First-principles data

- tetragonal MgZrAg2 in P4/mmm: r2SCAN meta-GGA density of states at the Fermi energy 0.56 per eV per atom
- orthorhombic Rh3Bi2As in Cmc2_1: r2SCAN meta-GGA density of states at the Fermi energy 0.51 per eV per atom
- YbAg2Si2 in I4/mmm: r2SCAN meta-GGA density of states at the Fermi energy 0.45 per eV per atom
- DyMnGe in Pnma: r2SCAN meta-GGA density of states at the Fermi energy 0.84 per eV per atom
- tetragonal Rh5PtGa4 in P4/mmm: r2SCAN meta-GGA density of states at the Fermi energy 0.59 per eV per atom
- LaPtSn2 in Immm: r2SCAN meta-GGA density of states at the Fermi energy 0.38 per eV per atom
- cubic Ni3Sn in Fm-3m: r2SCAN meta-GGA density of states at the Fermi energy 0.65 per eV per atom
- Lu5Ge3O in P63/mcm: r2SCAN meta-GGA density of states at the Fermi energy 0.29 per eV per atom